Simulation summary

When P2S3 (Pmn21) is calculated with r2SCAN+rVV10, the phonon cut-off frequency ν_max is 513 cm⁻¹, the maximum ωLO(Γ) is 513 cm⁻¹, the mean vibrational frequency is 268 cm⁻¹, the ΘD from the first moment of the phonon DOS is 514 K, the largest phonon DOS gap is 74 cm⁻¹ and the zero-point vibrational energy (ZPVE) is 49.8 meV per atom.